First-principles data

Ti3TaN4 (R-3m); r²SCAN; density: 8.08 g/cm³; energy above competing phases: 81 meV/atom; cohesive energy: 6.86 eV/atom; states at Fermi level: 0.42 per eV per atom
RaBiO3 (Pm-3m); r2SCAN+rVV10; density: 9.48 g/cm³; cohesive energy: 4.57 eV/atom; states at Fermi level: 0.163 per eV per atom
Sc₃Ga₄TiO₁₂ (P1̄); r²SCAN; magnetic moment: 0.0 μB/atom
Ti₂Bi (I4/mmm), NSP calculation; r2SCAN+rVV10; formation energy: -0.2 eV/atom
ZnSi₂CN₂ (P6₃mc); r2SCAN+rVV10; density: 4.36 g/cm³; energy above competing phases: 71 meV/atom; cohesive energy: 5.53 eV/atom
RbSc4FeIrTe2 (P4/mmm); r²SCAN; magnetic moment: 0.1 μB/atom
Na₈Ba₃SrMg₄(PO₄)₈ (P3̄); r²SCAN; volume: 12 Å³/atom
CsRb₃V₄F₁₂ (Im3̄m); r2SCAN+U; volume: 15 Å³/atom